Calculated properties

r2SCAN predicts that Ac2AgOsO8 (P-1) has a per-atom electron population of the occupied Os(5d) states of 4.7, an E_F-referenced center of mass of the occupied Os 5d partial DOS of -6.47 eV, a per-atom electron population of the occupied O(2p) states of 4.7 and an E_F-referenced center of mass of the occupied O 2p partial DOS of -3.21 eV.
r2SCAN predicts that K2HgF6 (P-3m1) has a per-atom electron population of the occupied K(3p) states of 6.0, a K 3p-band center vs. VBM (occupied states) of -9.88 eV, a per-atom electron population of the occupied Hg(5d) states of 9.3, a Hg 5d-band center vs. VBM (occupied states) of -5.65 eV, a per-atom electron population of the occupied F(2p) states of 5.6 and a F 2p-band center vs. VBM (occupied states) of -1.82 eV.
r2SCAN gives KSb2O4H2Te2 (R-3) a per-atom electron population of the occupied Te(5p) states of 4.2 and a Te 5p-band center vs. VBM (occupied states) of -2.43 eV.
r2SCAN gives SrFe2Sn2 (Pmmn) a per-atom electron population of the occupied Fe(3d) states of 6.7, an E_F-referenced center of mass of the occupied Fe 3d partial DOS of -2.90 eV, a per-atom electron population of the occupied Sn(5s) states of 1.6, an E_F-referenced center of mass of the occupied Sn 5s partial DOS of -7.63 eV, a per-atom electron population of the occupied Sn(5p) states of 3.5 and an E_F-referenced center of mass of the occupied Sn 5p partial DOS of -2.50 eV.
r2SCAN gives La8Ir3PtAu4 (R-3m) a per-atom electron population of the occupied Pt(5d) states of 8.9, an E_F-referenced center of mass of the occupied Pt 5d partial DOS of -3.67 eV, a per-atom electron population of the occupied Au(5d) states of 9.6 and an E_F-referenced center of mass of the occupied Au 5d partial DOS of -4.98 eV.
r2SCAN gives Ni2BiTe (Pbcm) a per-atom electron population of the occupied Te(5s) states of 1.8, an E_F-referenced center of mass of the occupied Te 5s partial DOS of -12.43 eV, a per-atom electron population of the occupied Te(5p) states of 4.3 and an E_F-referenced center of mass of the occupied Te 5p partial DOS of -4.58 eV.
r2SCAN gives V2Co3Si (P63/mmc) a per-atom electron population of the occupied V(3d) states of 3.9, an E_F-referenced center of mass of the occupied V 3d partial DOS of -1.85 eV, a per-atom electron population of the occupied Co(3d) states of 7.9, an E_F-referenced center of mass of the occupied Co 3d partial DOS of -2.39 eV, a per-atom electron population of the occupied Si(3p) states of 3.2 and an E_F-referenced center of mass of the occupied Si 3p partial DOS of -4.48 eV.
r2SCAN gives Tm5Os4Ge10 (P4/mbm) a per-atom electron population of the occupied Ge(4p) states of 2.8 and an E_F-referenced center of mass of the occupied Ge 4p partial DOS of -3.40 eV.
r2SCAN+rVV10 predicts that Cs2RbKBr4 (P2/m) has a per-atom electron population of the occupied Br(4p) states of 5.8 and a Br 4p-band center vs. VBM (occupied states) of -0.36 eV.
r2SCAN gives Al2CO (Pna21) a per-atom electron population of the occupied Al(3p) states of 1.2, an Al 3p-band center vs. VBM (occupied states) of -5.47 eV, a per-atom electron population of the occupied C(2p) states of 4.0, a C 2p-band center vs. VBM (occupied states) of -1.65 eV, a per-atom electron population of the occupied O(2p) states of 5.1 and an O 2p-band center vs. VBM (occupied states) of -5.89 eV.
r2SCAN predicts that Np2Rh2In (P4/mbm) has a per-atom electron population of the occupied Np(6d) states of 2.4, an E_F-referenced center of mass of the occupied Np 6d partial DOS of -2.63 eV, a per-atom electron population of the occupied Np(5f) states of 4.1, an E_F-referenced center of mass of the occupied Np 5f partial DOS of -0.88 eV, a per-atom electron population of the occupied Rh(4d) states of 8.3 and an E_F-referenced center of mass of the occupied Rh 4d partial DOS of -2.66 eV.
r2SCAN+U gives AgMnP2O7 (P21/c) a per-atom electron population of the occupied Ag(4d) states of 9.9, an Ag 4d-band center vs. VBM (occupied states) of -1.02 eV, a per-atom electron population of the occupied Mn(3d) states of 4.8, a Mn 3d-band center vs. VBM (occupied states) of -3.79 eV, a per-atom electron population of the occupied P(3p) states of 1.1 and a P 3p-band center vs. VBM (occupied states) of -6.29 eV.
r2SCAN predicts that K2Sr2TeO6 (C2/m) has a per-atom electron population of the occupied K(3p) states of 6.0, a K 3p-band center vs. VBM (occupied states) of -12.48 eV, a per-atom electron population of the occupied Te(5s) states of 0.7, a Te 5s-band center vs. VBM (occupied states) of -8.48 eV, a per-atom electron population of the occupied Te(5p) states of 1.3 and a Te 5p-band center vs. VBM (occupied states) of -4.43 eV.
r2SCAN predicts that NiPd2Ga8 (C2/m) has a per-atom electron population of the occupied Ga(4p) states of 2.0 and an E_F-referenced center of mass of the occupied Ga 4p partial DOS of -4.19 eV.
r2SCAN gives Y2GeP (Cmcm) a per-atom electron population of the occupied Y(4d) states of 2.1, a per-atom electron population of the occupied Ge(4s) states of 1.3, an E_F-referenced center of mass of the occupied Ge 4s partial DOS of -8.70 eV, a per-atom electron population of the occupied Ge(4p) states of 2.9, an E_F-referenced center of mass of the occupied Ge 4p partial DOS of -2.69 eV and a per-atom electron population of the occupied P(3p) states of 4.0.
r2SCAN gives Ta2Pt9Cu (P4/mmm) a per-atom electron population of the occupied Ta(5d) states of 3.8, an E_F-referenced center of mass of the occupied Ta 5d partial DOS of -4.23 eV, a per-atom electron population of the occupied Pt(5d) states of 8.9, an E_F-referenced center of mass of the occupied Pt 5d partial DOS of -3.89 eV, a per-atom electron population of the occupied Cu(3d) states of 9.8 and an E_F-referenced center of mass of the occupied Cu 3d partial DOS of -1.89 eV.
r2SCAN+rVV10 predicts that Ba2AgSe3 (Cmcm) has a per-atom electron population of the occupied Ag(4d) states of 9.8, an E_F-referenced center of mass of the occupied Ag 4d partial DOS of -3.90 eV, a per-atom electron population of the occupied Ba(5p) states of 6.0, an E_F-referenced center of mass of the occupied Ba 5p partial DOS of -12.26 eV, a per-atom electron population of the occupied Se(4p) states of 5.1 and an E_F-referenced center of mass of the occupied Se 4p partial DOS of -1.46 eV.
r2SCAN+U predicts that MgCoF5 (P21/c) has a per-atom electron population of the occupied Co(3d) states of 6.6, a Co 3d-band center vs. VBM (occupied states) of -4.33 eV, a per-atom electron population of the occupied F(2p) states of 5.7 and a F 2p-band center vs. VBM (occupied states) of -2.15 eV.
r2SCAN+rVV10 gives Y5SiBi2 (Pnma) a per-atom electron population of the occupied Bi(6p) states of 3.8 and an E_F-referenced center of mass of the occupied Bi 6p partial DOS of -2.99 eV.
r2SCAN gives BaCa2Cu (P4/mmm) a per-atom electron population of the occupied Ba(5p) states of 6.0, an E_F-referenced center of mass of the occupied Ba 5p partial DOS of -14.52 eV, a per-atom electron population of the occupied Cu(3d) states of 9.9 and an E_F-referenced center of mass of the occupied Cu 3d partial DOS of -2.75 eV.
r2SCAN gives Y4Pd2Ga5 (P2/m) a per-atom electron population of the occupied Y(4d) states of 2.0, an E_F-referenced center of mass of the occupied Y 4d partial DOS of -2.37 eV, a per-atom electron population of the occupied Pd(4d) states of 9.3, an E_F-referenced center of mass of the occupied Pd 4d partial DOS of -3.61 eV, a per-atom electron population of the occupied Ga(4s) states of 1.2 and an E_F-referenced center of mass of the occupied Ga 4s partial DOS of -6.23 eV.
r2SCAN gives La4SnSb (C2/c) a per-atom electron population of the occupied Sn(5p) states of 2.7, an E_F-referenced center of mass of the occupied Sn 5p partial DOS of -2.02 eV, a per-atom electron population of the occupied Sb(5s) states of 1.5, an E_F-referenced center of mass of the occupied Sb 5s partial DOS of -9.33 eV, a per-atom electron population of the occupied Sb(5p) states of 3.6 and an E_F-referenced center of mass of the occupied Sb 5p partial DOS of -2.69 eV.
r2SCAN gives ScZnGaSi (Pmmm) a per-atom electron population of the occupied Ga(4p) states of 2.5, an E_F-referenced center of mass of the occupied Ga 4p partial DOS of -4.03 eV, a per-atom electron population of the occupied Si(3p) states of 3.0 and an E_F-referenced center of mass of the occupied Si 3p partial DOS of -3.71 eV.
r2SCAN predicts that ScZrCu3 (C2/m) has a per-atom electron population of the occupied Sc(3d) states of 1.9, an E_F-referenced center of mass of the occupied Sc 3d partial DOS of -1.98 eV, a per-atom electron population of the occupied Zr(4d) states of 3.3, an E_F-referenced center of mass of the occupied Zr 4d partial DOS of -2.18 eV, a per-atom electron population of the occupied Cu(3d) states of 9.7 and an E_F-referenced center of mass of the occupied Cu 3d partial DOS of -3.56 eV.